Simulation summary

We ran r²SCAN+rVV10 on BaCsH3 (P4/mbm, #127) and found that its cell volume per atom is 27 Å^3/atom.
When F4RbSc (P4/mmm, #123) is calculated with r²SCAN+rVV10, averaged at 300 K, the ⟨m_h*⟩ is 1.82 mₑ.
In experiments on Na3PO4 (P-421c), the cohesive energy is 3550.7 kJ/mol (enthalpy of atomisation at 298 K). We ran r2SCAN on sodium orthophosphate (Na3PO4) (Pnma, #62) and found that its crystallographic density D_x is 2.80 g/cm^3, its signed distance to the hull of all other phases (positive above) is 27 meV/atom and its E_coh is 4.59 eV/atom.
We ran r2SCAN on LaPt2CdIn (I-4m2) and found that its enthalpy of formation is -0.8 eV/atom.
When cadmium silicon diarsenide (CdSiAs2) (P-42c, #112) is calculated with a calculation of effective masses (r²SCAN on HSE06's structure, without spin-orbit coupling), the ⟨m_h*⟩ is 0.26 mₑ, the electron density-of-states effective mass is 0.26 mₑ, the smallest principal value of the conduction-band effective mass tensor is 0.22 mₑ, the largest principal value of the conduction-band effective mass tensor is 0.27 mₑ, the splitting between the lowest and next conduction bands at the conduction band minimum is 1.08 eV and the hole density-of-states effective mass is 0.31 mₑ.
When BrClGe (Pc, #7) is calculated with optB86b-vdW, the enthalpy of formation is -0.7 eV/atom.
When indium telluride chloride (InTeCl) (Pmmn, #59) is calculated with optB86b-vdW, the net magnetic moment μ is 0.0 μ_B/atom.
When zhangpeishanite (barium chlorofluoride) is calculated with HSE06, the computed smallest direct band-gap energy E_g,dir is 6.83 eV.
When SrReN3 (Cc) is calculated with BEEF-vdW, the enthalpy of formation is -0.5 eV/atom.
When HgO2Si (Fd-3m, #227) is calculated with r²SCAN, of the electrons alone, at long wavelengths, the optical refractive index is 2.317 and the optical anisotropy Δn is 0.000.
When AlCCa2Co2 (Immm, #71) is calculated with r2SCAN, the cell volume per atom is 18 Å^3/atom.
When NaPSSi (I212121, #24) is calculated with HSE06, the computed smallest direct band-gap energy E_g,dir is 2.60 eV.
When F6MnSn2 (Fmm2, #42) is calculated with r²SCAN+rVV10, an upper bound, the potential well depth ΔE of the polar state is 34.9 meV/atom and the barrier height ΔE for switching the polarization from +P to −P is 34.9 meV/atom.
We ran r2SCAN on ScTi2B6 (P6/mmm) and found that its crystallographic density D_x is 4.22 g/cm^3, its signed distance to the hull of all other phases (positive above) is -2 meV/atom, its E_coh is 6.66 eV/atom and its electronic density of states at the Fermi level N(E_F) is 0.18 per eV per atom.
We ran PBEsol, at 300 K with vibrations on DyNaPb2 (P4/mmm, #123) and found that its atomic volume at room temperature with phonon contributions (PBEsol) is 26.83 Å^3/atom.
When Lu2IrPd (I4/mmm) is calculated with r2SCAN, the crystallographic density D_x is 14.07 g/cm^3, the signed distance to the hull of all other phases (positive above) is 10 meV/atom, the E_coh is 5.99 eV/atom and the electronic density of states at the Fermi level N(E_F) is 0.37 per eV per atom.
When Li6NiSi3Zn2 (Imm2, #44) is calculated with r2SCAN, the enthalpy of formation is -0.3 eV/atom.
When Zr2Pd2GaBi (I-42d) is calculated with r2SCAN, the enthalpy of formation is -0.7 eV/atom.
Experiment gives CoSi (P213) a linear thermal expansion coefficient of 11.1 10⁻⁶/K (293 to 1073 K). We ran PBEsol, quasi-harmonic to first order on ε-cobalt monosilicide and found that its PBEsol coefficient of linear thermal expansion (CLTE) at room temperature, averaged over the three axes is 8.7 10⁻⁶/K, its mean linear CTE (300–1000 K, PBEsol) is 9.9 10⁻⁶/K, its average Grüneisen parameter at room temperature (PBEsol) is 1.84 and its isochoric thermal pressure coefficient at room temperature calculated with the PBEsol functional is 6.14 MPa/K.
We ran HSE06 on Br4CaPbSb2 (P3m1, #156) and found that its computed energy gap is 1.4 eV.
When CdI4Sn (R-3m, #166) is calculated with r2SCAN, the m_h* along the heaviest direction is 1.42 mₑ, the energy separation between the highest and second-highest valence bands at the VBM k-point is 0.12 eV, the minimum CB to CB+1 separation ΔE_min around the CBM is 0.01 eV, the closest approach in energy of the top valence band to the next lower band around the VBM is 0.00 eV and the r2SCAN-calculated average conduction-band effective mass parallel to the layers is 0.45 mₑ.
We ran r2SCAN on scandium orthoaluminate (ScAlO3) (R3m, #160) and found that its net magnetic moment μ is 0.0 μ_B/atom.
When AlAs2AuLi2 (Ibam, #72) is calculated with r²SCAN+rVV10, the wavenumber of the lowest optical phonon at the Γ point is 21 1/cm and the highest zone-centre phonon wavenumber with the longitudinal-optical (LO) correction is 369 1/cm.
We ran Boltzmann equation in r²SCAN, with Mg's mass set to 65.4 on As2Mg2Sr (P-3m1, #164) (temperature: 300, grain: 50, mass of: Mg, mass: 65.4) and found that its r2SCAN Boltzmann-transport lattice thermal conductivity κ_lat at room temperature, averaged over x, y and z, with the mass of one element artificially changed is 5.51 W/(m·K), its lattice thermal conductivity along the most conductive direction at room temperature (BTE, r2SCAN, atomic mass of one element changed) is 5.78 W/(m·K), its lattice thermal conductivity along the least conductive direction at room temperature (BTE, r2SCAN, one element's atomic mass modified) is 4.95 W/(m·K), its ratio of κ_ph along the most conductive direction to that along the least conductive at room temperature with one element assigned a different mass (Boltzmann transport, r²SCAN meta-GGA) is 1.17, its κ_lat (avg., isotopically pure, 300 K, r2SCAN-BTE, mass of one element modified) is 5.66 W/(m·K) and its mean phonon Γ/ω at room temperature (r2SCAN BTE, atomic mass of one species altered) is 1.0 %.